First-principles data

When an O atom (neighbours Ga at 1.91 Å (which has 5 O), Ga at 1.93 Å (5 O), In at 2.13 Å (5 O); 3.03 Å from the defect) at an O vacancy (charge 0; the missing O was bonded to 1 In and 2 Ga; nearest metals Ga at 2.0 Å, In at 2.0 Å, Ga at 2.7 Å, Ga at 3.2 Å and In at 3.5 Å) in amorphous In-Ga mixed oxide with a molar In-to-Ga ratio of 3:1 is calculated with LAK on r²SCAN geometries (remark: such values missed their lab check; a learned potential made the glass), the quadrupole coupling C_Q of ¹⁷O is 3.42 MHz and the field-gradient asymmetry η is 0.70.